First-principles data

HfSn2S5Se [Cm], uniaxially strained by -3% along [001] | evGW0@PBEsol | calculated energy band gap: 1.5 eV
Zr6AlGa2C3 [C2/m] | HSE03 | electronic density of states near the Fermi level (within about 0.4 eV): 0.300 states/eV per atom | Zr2GaC–Zr2AlC mixing energy (R-3m endmembers as reference): 3.000 meV atom⁻¹
SrCa2Zn2P4 [C2/m] | HSE06 | Sr3Zn2P4–Ca3Zn2P4 mixing energy (C2/m endmembers as reference): 23.38 meV atom⁻¹
Tl3VSe2S2 [Fmm2] | r2SCAN | calculated energy band gap: 1.6 eV